InGaZnO₄ with an amorphous structure, Ga atom (bonded to 5 O; to 6 O without the defect; 2.25 Å from the defect) at an O vacancy holding one H (charge +1; as H on metal; the missing O was bonded to 2 In, 1 Ga and 1 Zn; nearest metals In at 2.0 Å, Zn at 2.1 Å, Ga at 2.2 Å, In at 2.8 Å and Zn at 3.2 Å)
functional: HSE06 on r²SCAN geometries
remark: such values missed their lab check; a learned potential made the glass
⁷¹Ga quadrupole coupling constant (C_Q): 20.0 MHz